Simulation summary

IGZO (InGaZnO4) in #10, O_i, row-ordered Ga/Zn, charge state -2, C1 symmetry by PBEsol at r2SCAN's lattice (remark: the defect has a further local mode, which wasn't calculated; may depend on the cell's size and k-points) -> oxygen–gallium bond distance in the defect center 1.870 Å